Simulation summary

[DFT-PBE] tetragonal SrTiO3(1 0 0) surface (space group #140), film thickness 5.6 Å: mean NN distance = 1.977 Å, film thickness (nucleus to nucleus) = 4.718 Å, shortest interatomic contact = 1.782 Å
[DFT-PBEsol] B1 LaAs(0 0 1) surface, film thickness 12.4 Å (remark: doubtful): D(E) averaged from about 0.2 eV below to about 0.2 eV above E_F = 0.054 states/eV per atom